When LiAgMgSiSe3Te (No. 1) is calculated with evGW0@PBEsol, the theoretical electronic band gap is 2.46 eV.

When Zn3CdC4N8 (No. 166) is calculated with PET-OMAD-S (machine-learned potential), the B0 is 109 GPa.